Computed values

compound  space group  case  method  result
PdCu4Sn  No. 216  -  DFT-r2SCAN  mass per unit volume 9.710 g/cm³; ⟨dNN⟩ 2.573 Å; unit-cell edge length a 6.896 Å; mean bond length between the Sn site and its 16 nearest neighbours 2.891 Å
BaHgIn  P63/mmc  -  DFT-r2SCAN  mass per unit volume 7.603 g/cm³; ⟨dNN⟩ 3.209 Å; unit-cell edge length a 5.158 Å; unit cell dimension c 8.583 Å; mean bond length between the In site and its 3 nearest neighbours 2.978 Å
Cr3Pd7  C2/m  spins alternating (010) planes  DFT-r2SCAN  mass per unit volume 10.14 g/cm³; ⟨dNN⟩ 2.701 Å
BeCd6S7  No. 160  -  DFT-HSE06  mass per unit volume 4.502 g/cm³; ⟨dNN⟩ 2.451 Å; unit-cell edge length a 4.061 Å; unit cell dimension c 70.36 Å; mean bond length between the Be site and its 4 nearest neighbours 2.321 Å